We ran PBEsol+DMFT at 600 K on CoNb2N3 (P-62m) (double counting: following, bands: pbesol, kelvin: 600) and found that its share of the density of states projected onto magnetic ions at the poorer gap edge in dynamical mean-field theory (0 if there is no gap or a wide band sets it) is 0.00 %.
When Mg₄(BH₄)(BO₃)₂F (C2) is calculated with HSE, the calculated Eg^dir is 6.90 eV.